Cu at the Σ5 (310)[001] symmetric tilt grain boundary in fcc Ir, substituting for Ir 1.8 Å from the boundary plane, one solute atom per 0.94 nm²
functional: r2SCAN meta-GGA
remark: this method missed its lab check
solute segregation energy, referenced to a substitutional site in bulk Ir (negative values favour segregation): -0.15 eV